First-principles data

When interstitial F next to a vacancy of Cu in CuAl (C2/m) (vacancy on the 4i Cu site whose nearest neighbor is Al at 2.38 Å, cell with β = 125°) is calculated with r²SCAN (remark: not checked against measurements; a lower pair with a displaced host atom isn't counted), the formation energy relative to that of F's most stable site (extreme Cu-rich limit, where a native defect costs no energy) is 0.00 eV, the formation energy relative to that of F's most stable site (extreme Al-rich limit, where a native defect costs no energy) is 0.00 eV and the formation energy relative to that of F's most stable site (chemical potentials midway between their two extremes) is 0.00 eV.